FePtB2 [Pmc21], on the lattice of FeNiB2 | WC (remark: doubtful: the average over energy may be far from the value at the Fermi level itself, and can even change the other way) | mean density of states in a window of roughly ±0.2 eV centred on E$_F$ 0.238 states/eV per atom